[DFT-r2SCAN] Ti2AuAl3 [No. 194]: average net Bader charge per Ti atom = 1.05 e, average net Bader charge per Au atom = -3.49 e, average net Bader charge per Al atom = 0.46 e
[r2SCAN+U+rVV10] CsKMoBr6 [No. 149]: EFG Vzz (Cs) = -0.36 ×10²¹ V/m², Cs quadrupolar asymmetry parameter ηQ = 0.00, unsigned quadrupole coupling constant (QCC) of Cs = 0.030 MHz, highest Cs NQR frequency = 0.006 MHz, EFG Vzz (K) = 1.19 ×10²¹ V/m², K quadrupolar asymmetry parameter ηQ = 0.00
[DFT-r2SCAN] PdSn3 [Cmcm]: Im ε_inter at ħω = 3 eV = 12, Im ε_inter at ħω = 5 eV = 5.1
[r2SCAN+rVV10] C24H16Br4Cu2FeN8 [No. 2]: heat of formation = 0.07 eV atom⁻¹
[DFT-r2SCAN] Ca2MgNi4Ge3 [No. 115]: mean atomic volume = 16.6 Å3/atom
[r2SCAN+U] Ba3Cr2O8 [No. 5]: electron effective mass at 3° from the a axis = 8.8 m_0, electron m* (∥ b) = 14 m_0, effective mass of electrons at an angle of 3° to the normal of the ab plane = 22 m_0
[r2SCAN+rVV10] Ac2MgN2Br2 [No. 139]: conduction-band density-of-states effective mass = 0.66 m_0, Nc at 300 K = 1.3e+19 cm^-3, energy of the next conduction band above the lowest one = 0.24 eV, effective mass of a hole (m*h) = 1.0 m_0, mdh* = 2.3 m_0, valence-band effective DOS at 300 K = 8.5e+19 cm^-3
[DFT-r2SCAN] Sc6Sn2B [Fm-3m]: heat of formation = -0.59 eV atom⁻¹
[DFT-r2SCAN] Cd4Be3Si3O12Te [P-43n]: average net Bader charge per Cd atom = 1.18 e, average net Bader charge per Be atom = 1.77 e, average net Bader charge per Si atom = 3.32 e, average net Bader charge per O atom = -1.62 e, average net Bader charge per Te atom = -0.59 e
[DFT-r2SCAN] NaCuZr2F11 [No. 2]: stiffness coefficient c44 = 32.9 GPa, stiffness coefficient c55 = 39.7 GPa, stiffness coefficient c66 = 48.0 GPa, stiffness coefficient c14 = -4.0 GPa, stiffness coefficient c15 = -2.8 GPa, stiffness coefficient c16 = -5.0 GPa
[DFT-r2SCAN] Zr3RhS [Cmcm]: Im ε_inter at ħω = 3 eV = 11, Im ε_inter at ħω = 5 eV = 8.6
[r2SCAN+U] FeScF6 [R-3]: stiffness coefficient c15 = -2.2 GPa